We ran transition-state theory on rev-vdW-DF2//r2SCAN+rVV10 on the reaction O-H* + HfCpCl3 → O-Hf(C5H5)Cl2* + HCl (HfCpCl3 = trichloro(cyclopentadienyl)hafnium) on methylated a-SiO2 (SiOCH model) with 2.8 Si-CH3 and 1.4 OH per nm² (10 Pa gas pressure, 1.45 nm² cell) (remark: this method missed its lab check on sticking probabilities; one patch of a glass that a learned potential made; the slab may have a lower form) and found that its common logarithm of the net per-site reaction rate in s⁻¹ at 150 °C, competition from other reactions ignored is 1.4, its common logarithm of the net per-site reaction rate in s⁻¹ at 250 °C, competition from other reactions ignored is 0.8, its common logarithm of the net per-site reaction rate in s⁻¹ at 350 °C, competition from other reactions ignored is 0.3 and its common logarithm of the net per-site reaction rate in s⁻¹ at 450 °C, competition from other reactions ignored is 0.1.